Computed values

Calculations on substitutional Ru on the Zn site in zinc(II) oxide (ZnO) (charge 0, spin 2, about Cs symmetry, nucleus: Zn with 4 O at 1.96 to 1.98 Å, 3.13 Å from the atom with the most spin, mean of 2 alike) with DD-PBE0 on HSE06 geometries (remark: the isotropic part lacks core polarization) yield an isotropic part of the zinc-67 hyperfine coupling of -0.82 MHz and an axial component (A∥ − A_iso)/2 of the ⁶⁷Zn hyperfine tensor of -0.17 MHz.